Calculations on Mo vacancy in 3R-MoSeS [R3m] with r²SCAN+rVV10 with HSE06 band edges (remark: further charges may be stable) yield a unpaired electrons (charge 0) of 2, a unpaired electrons (charge -1) of 1, a unpaired electrons (charge -2) of 0.00 and a unpaired electrons (charge -3) of 1.
With r²SCAN with HSE06 band edges, we obtain for substitutional boron on the silicon site (B_Si) in coesite (SiO2) (site 8f at 0.22 0.41 0.46) (remark: further charges may be stable) a unpaired electrons (charge 0) of 1 and a unpaired electrons (charge -1) of 0.00.
With r²SCAN+rVV10 with HSE06 band edges, we obtain for substitutional silver on the cadmium site (Ag_Cd) in cubic CdTe a unpaired electrons (charge 0) of 1 and a unpaired electrons (charge -1) of 0.00.
Calculations on O vacancy in hexagonal La2O3 [P-3m1] (site 2d at 1/3 2/3 0.65) with r²SCAN with HSE06 band edges (remark: further charges may be stable) yield a unpaired electrons (charge +2) of 0.00, a unpaired electrons (charge +1) of 1 and a unpaired electrons (charge 0) of 0.00.